Simulation summary

* polar orthorhombic (Pca21) HfO2 with Sc on 6.25% of the cation sites and Nb on 6.25% of the cation sites, stress-free, one quasi-random Hf28Sc2Nb2O64 cell, single domain, axis 1 the long one and 3 along the polarization as counted from fluorite: DFT-LDA (remark: not checked against measurements) elastic constant C44 94 GPa, elastic constant C55 99 GPa, elastic constant C66 141 GPa
* amorphous In₂O₃, O atom (bonded to 4 In; 2.66 Å from the defect) at an O vacancy holding one H (charge +1; as H on metal; the missing O was bonded to 3 In; nearest metals In at 2.3 Å, In at 2.7 Å, In at 2.8 Å, In at 2.8 Å and In at 3.6 Å): LAK on r2SCAN geometries (remark: such values missed their lab check; a learned potential made the glass) quadrupole coupling C_Q of ¹⁷O 2.07 MHz
* amorphous SrTiO3, reaction Ti-O + H2O → Ti-OH + H-O of one molecule with one Ti-O bond, at one 1.87 Å bond picked as typical, with the attacked Ti bonded to 4 O, and the leaving O to 2 Ti and 2 Sr at angles of 89°, 91° and 136° to the bond: r2SCAN on r2SCAN+rVV10 geometries (remark: barely checked against measurements; a learned potential made the glass; other bonds change too; probably about 0.2 eV too low, to judge by coupled cluster on molecules; the search is unsure in glasses with a metal; leaves out any barrier to the bond's final parting; a higher saddle may lie on the way) transition-state energy (relative to the free gas and the empty glass) 0.65 eV
* TiN (Fm3̄m), copper interstitial migration: HSE06 on r2SCAN geometries (remark: not checked against measurements; a hybrid on so coarse a k-mesh is unreliable in a metal) migration barrier (in all three dimensions) 1.11 eV
* gas-phase dissociative electron attachment e⁻ + GaMe(OEt) → Ga(OEt) + CH3⁻: r2SCAN-D4//ωB97X-D3(BJ) (remark: not checked against measurements) thermochemical threshold energy at 0 K 1.04 eV
* OH-terminated SiO₂(101) (α-cristobalite, single silanols, 4.9 OH nm⁻²), etch step (*O)3Si(NH2) + H2O(g) → (*O)3Si(OH) + NH3(g) (H2O replacing NH2), cell area 1.63 nm²: HSE06-D3(BJ)//r2SCAN+rVV10 with a ωB97M-V cluster correction (remark: not checked against measurements) adsorption energy before reaction (negative if bound) -0.69 eV, reaction energy (from the separated reactants to the separated products) -0.29 eV, reaction energy (from the separated reactants to the adsorbed products, before desorption) -0.56 eV, desorption energy of the gaseous product 0.27 eV
* PtF₅ (P2₁/c): RPBE//rev-vdW-DF2 (remark: not checked against measurements; open d shells are described poorly without a U) formation energy -1.1 eV/atom
* 180° domain wall parallel to (213̄0) in CdSe (wurtzite, P6_3mc), IDB* wall with one kink per 2.5 unit cells, moving by kink propagation: r2SCAN+rVV10 mean bond length of Cd (inside a domain) 2.643 Å, mean bond length of Cd (at the wall) 2.645 Å, mean bond length of Cd (at the moving wall's transition state) 2.639 Å